Within LAK on r2SCAN geometries, an O atom (bonded to 1 In and 3 Zn at 1.92 to 2.12 Å) in amorphous InGaZnO4 of low density (5.53 g/cm³) (defect-free, quenched sample 3) (remark: such values missed their lab check; a learned potential made the glass; the sign means little, as η is near 1) is found to have a NQCC C_Q for ¹⁷O of 1.39 MHz.